DFT results

Q: What does HSE06 give for ZnNa2PH [No. 11]?
A: The minimum interatomic distance is 1.744 Å.

Q: What does r²SCAN give for BiPtLa [No. 186]?
A: The DOS near EF (about ±0.4 eV) is 0.299 states/eV per atom.